First-principles data

According to r2SCAN with semicore states, an O atom (bonded to 1 In and 2 Ga at 1.81 to 2.18 Å) in amorphous ternary oxide containing indium and gallium in a mole ratio of 1 to 2 (defect-free, melt-quenched sample 2) (remark: such values missed their lab check; a learned potential made the glass) has a quadrupole coupling C_Q of ¹⁷O of 5.87 MHz.
At the PBEsol (partly with r2SCAN force constants) + T-matrix and Boltzmann transport level, an interstitial Mg atom in zincblende GaAs (space group F-43m) (q = +2, defect density 1×10²⁰ cm⁻³, without phonon-carrier scattering) (remark: the same calculation in r2SCAN missed its lab check on dopants that give free carriers; the defect's scattering is probably a little low) shows a mean phonon-defect scattering rate (0.5 THz) of 0.0092 ns⁻¹, a mean phonon-defect scattering rate (1 THz) of 0.24 ns⁻¹, a mean phonon-defect scattering rate (1.5 THz) of 4.0 ns⁻¹, a mean phonon-defect scattering rate (2 THz) of 35 ns⁻¹, a mean phonon-defect scattering rate (3 THz) of 70 ns⁻¹ and a mean phonon-defect scattering rate (4 THz) of 130 ns⁻¹.